DFT results

Crystal, System, Functional, Result
strontium–antimony neutral-atom pair in isolation, most stable electronic state found, scalar-relativistic r2SCAN, HOMO energy at 2.2 Å -3.96 eV; HOMO energy at 2.4 Å -3.58 eV; HOMO energy at 2.6 Å -3.70 eV; HOMO energy at 2.8 Å -3.50 eV
selenium–lanthanum neutral-atom pair in isolation, most stable electronic state found, scalar-relativistic r2SCAN, HOMO energy at 0.7 Å -3.65 eV; HOMO energy at 0.8 Å -2.46 eV; HOMO energy at 0.9 Å -2.45 eV; HOMO energy at 1 Å -2.13 eV; HOMO energy at 1.1 Å -2.73 eV; HOMO energy at 1.2 Å -2.82 eV
nickel–thallium neutral-atom pair in isolation, most stable electronic state found, scalar-relativistic r2SCAN, HOMO energy at 0.8 Å -5.18 eV; HOMO energy at 0.9 Å -5.48 eV; HOMO energy at 1 Å -5.64 eV; HOMO energy at 1.1 Å -5.35 eV; HOMO energy at 1.2 Å -4.32 eV; HOMO energy at 1.3 Å -3.81 eV
iron–yttrium neutral-atom pair in isolation, most stable electronic state found, scalar-relativistic r2SCAN, HOMO energy at 1.2 Å -2.89 eV; HOMO energy at 1.3 Å -2.95 eV; HOMO energy at 1.4 Å -3.05 eV; HOMO energy at 1.5 Å -3.20 eV; HOMO energy at 1.6 Å -3.23 eV; HOMO energy at 1.8 Å -3.64 eV
hydrogen–cadmium neutral-atom pair in isolation, most stable electronic state found, scalar-relativistic r2SCAN, HOMO energy at 0.05 Å -3.11 eV; HOMO energy at 0.07 Å -3.11 eV; HOMO energy at 0.1 Å -3.12 eV; HOMO energy at 0.125 Å -3.13 eV; HOMO energy at 0.15 Å -3.14 eV; HOMO energy at 0.2 Å -3.14 eV
an isolated pair of neutral Ga and Au atoms, lowest electronic state found, scalar-relativistic r2SCAN, HOMO energy at 0.35 Å -3.82 eV; HOMO energy at 0.4 Å -3.89 eV; HOMO energy at 0.45 Å -4.57 eV; HOMO energy at 0.5 Å -4.16 eV; HOMO energy at 0.6 Å -4.12 eV; HOMO energy at 0.7 Å -4.54 eV
tellurium–thallium neutral-atom pair in isolation, most stable electronic state found, scalar-relativistic r2SCAN, HOMO energy at 0.4 Å -4.32 eV; HOMO energy at 0.45 Å -3.96 eV; HOMO energy at 0.5 Å -3.75 eV; HOMO energy at 0.6 Å -4.27 eV; HOMO energy at 0.7 Å -1.86 eV; HOMO energy at 0.8 Å -1.72 eV
sodium–sulfur neutral-atom pair in isolation, most stable electronic state found, scalar-relativistic r2SCAN, HOMO energy at 0.4 Å -4.50 eV; HOMO energy at 0.45 Å -5.17 eV; HOMO energy at 0.5 Å -5.03 eV; HOMO energy at 0.6 Å -5.07 eV; HOMO energy at 0.7 Å -5.15 eV; HOMO energy at 0.8 Å -4.99 eV
aluminum–palladium neutral-atom pair in isolation, most stable electronic state found, scalar-relativistic r2SCAN, HOMO energy at 1.1 Å -3.59 eV; HOMO energy at 1.2 Å -3.59 eV; HOMO energy at 1.3 Å -3.67 eV; HOMO energy at 1.4 Å -3.79 eV; HOMO energy at 1.5 Å -3.90 eV; HOMO energy at 1.6 Å -3.99 eV
an isolated pair of neutral Sn and Xe atoms, lowest electronic state found, scalar-relativistic r2SCAN, HOMO energy at 1.4 Å -3.59 eV; HOMO energy at 1.5 Å -3.63 eV; HOMO energy at 1.6 Å -3.66 eV; HOMO energy at 1.8 Å -3.69 eV; HOMO energy at 2 Å -3.74 eV; HOMO energy at 2.2 Å -3.80 eV
potassium–antimony neutral-atom pair in isolation, most stable electronic state found, scalar-relativistic r2SCAN, HOMO energy at 0.25 Å -1.25 eV; HOMO energy at 0.3 Å -3.09 eV; HOMO energy at 0.35 Å -3.26 eV; HOMO energy at 0.4 Å -3.19 eV; HOMO energy at 0.45 Å -3.25 eV; HOMO energy at 0.5 Å -3.18 eV
sodium–strontium neutral-atom pair in isolation, most stable electronic state found, scalar-relativistic r2SCAN, HOMO energy at 1.8 Å -2.50 eV; HOMO energy at 2 Å -2.55 eV; HOMO energy at 2.2 Å -2.51 eV; HOMO energy at 2.4 Å -2.41 eV; HOMO energy at 2.6 Å -2.74 eV; HOMO energy at 2.8 Å -2.73 eV